Calculated properties

Mn₂VAl₃ (P4/mmm, No. 123)
functional: PBEsol
elastic modulus C13: 116.8 GPa
elastic modulus C33: 168.0 GPa
elastic modulus C44: 131.5 GPa
largest single-site spin moment (m_max): 2.398 μ_B
isotropic Poisson ratio (VRH): 0.263
vL (polycrystal): 7.089 km s⁻¹